Calculations on LiTaTe2 [P63/mmc] with r2SCAN yield a min. optical phonon freq. at Γ (imag. as negative) of 31.13 cm-1. Calculations on MgSnN2O8 [C2/m] with r2SCAN-L yield a volume per atom of 10 Å³/atom. With PET-OMAD-S (machine-learned potential), we obtain for NbVRu4Zn2 [P4/mmm] (uniaxial strain ε = -0.5% along [110]) a volume per atom of 14 Å³/atom. With HSE06, we obtain for Ge4Te3Se [Pm-3m] a ΔEf of 0.0 eV atom⁻¹. Calculations on Mg2Al2Se5 [P-3m1] (at 2 GPa) with HSE06+D3 yield a theoretical Eg of 2.4 eV. Calculations on CaTiIrAl [P4/nmm] ((110) in-plane biaxial strain of -1%) with SCAN+rVV10 (remark: doubtful: the average over energy may be far from the value at the Fermi level itself, and can even change the other way) yield a density of states N(E) averaged over approximately EF ± 0.2 eV of 0.292 states/eV per atom. With MS0, we obtain for Sc5MnPd4 [P4/mmm] (AFM, alternating (110) planes) a net magnetization of 0.0 μ_B/atom. With SevenNet-0 (machine-learned potential), we obtain for Ba3ScPt4 [P4/mmm] a min. optical phonon freq. at Γ (imag. as negative) of 16.06 cm-1. With HISS, we obtain for CSe2 [P42/mnm] a theoretical minimum vertical band gap of 3.473 eV. With BEEF-vdW, we obtain for Mo2SSeTe2 [P3m1] a volume per atom of 24 Å³/atom. Calculations on Hf2OCl5 [I4/mmm] with SCAN+rVV10 yield a density of states N(E) averaged over approximately EF ± 0.2 eV of 0.321 states/eV per atom. Calculations on Sr5N2Se2 [C2/m] (at 8 GPa) with PET-OMat-S (machine-learned potential) yield a volume per atom of 23 Å³/atom. Calculations on IrCuO4 [Cmmm] with r2SCAN yield a cell length a of 6.247 Å, a cell parameter along the b axis of 6.339 Å, a unit-cell parameter c of 3.100 Å, a volumetric mass density of 8.649 g/cm³ and an average nearest-neighbor distance of 1.902 Å. With PET-OMat-S (machine-learned potential), we obtain for Be5Fe [F-43m] (uniaxial strain ε = -1.5% along [001]) a strain-induced change in total energy of 0.973 meV atom⁻¹ and a σ (uniaxial, tension positive) of -2.516 GPa. With MACE-MPA-0 (machine-learned potential), we obtain for GaBSb2 [P-4m2] a ΔEf of 0.2 eV atom⁻¹. Calculations on SrCuSn [P63/mmc] with HSEsol yield a min. optical phonon freq. at Γ (imag. as negative) of 56.72 cm-1. With r2SCAN, we obtain for Cu2CdCl4 [I-42m] a ΔEf of -0.9 eV atom⁻¹. With OFR2, we obtain for Co2FeB2 [P4/mbm] (remark: doubtful) a volume per atom of 8 Å³/atom. Calculations on TaMoRuRh5 [Pmm2] with SevenNet-0 (machine-learned potential) yield a min. optical phonon freq. at Γ (imag. as negative) of 28.33 cm-1. Calculations on 2H-BaNiO3 [P63/mmc] with PBEsol yield a hole effective mass (harmonic mean over directions) of 2.002 mₑ. Calculations on Sc2IrAgAl4 [Amm2] ((010) in-plane biaxial strain of -1.5%) with r2SCAN yield a density of states N(E) averaged over approximately EF ± 0.2 eV of 0.426 states/eV per atom, a strain-induced change in total energy of 4.927 meV atom⁻¹ and an average in-plane stress (tensile positive) of -2.958 GPa. With PET-MAD-S 1.6+D3(BJ) (machine-learned potential), we obtain for BeZn3S2Se2 [R3m] a volume per atom of 19 Å³/atom. Calculations on FeCoPtNi [Pmmm] ((001) in-plane biaxial strain of +1%) with PET-OMat-S (machine-learned potential) yield a strain-induced change in total energy of 2.058 meV atom⁻¹ and an average in-plane stress (tensile positive) of 2.598 GPa. Calculations on TiTa2WS8 [P2/m] with BEEF-vdW yield a ΔEf of -1.0 eV atom⁻¹. Calculations on MgBeMn2Te4 [R3m] with r2SCAN (remark: not the ground state) yield a net magnetization of 1.2 μ_B/atom. Calculations on Ag3Rh3Cu6Al4 [Cm] with PBEsol yield a volume per atom of 13 Å³/atom. Calculations on ZrCuSn [Pnma] with r2SCAN yield a theoretical Eg of 0.0 eV. Calculations on Cs2PbHgCl6 [P4/mmm] (P4/mmm ordering, 33% unlike pairs) with PET-OMat-S (machine-learned potential) yield a volume per atom of 35 Å³/atom. Calculations on C20H17N3O3 [P1] with rVV10 yield a longest center-to-vertex distance in the C coordination polyhedron of 1.513 Å. With r2SCAN, we obtain for Sr2ZrO2S2 [I4/mmm] a strong optical absorption onset E_onset at 10 μm⁻¹ of 3.458 eV, a reflectance R at λ = 589 nm of 17.11 %, a refractive index at a wavelength of 589 nm of 2.411, an extinction coefficient at 589 nm of 0.000, a refractive index at a wavelength of 193 nm of 2.762 and an extinction coefficient at 193 nm of 1.255. With PET-MAD-S 1.6 (machine-learned potential), we obtain for YScN2 [C2/m] a ΔEf of -2.1 eV atom⁻¹. Calculations on TbMnSb2 [P4/nmm] (+2.4% biaxial strain in the (001) plane) with r2SCAN yield a volume per atom of 25 Å³/atom.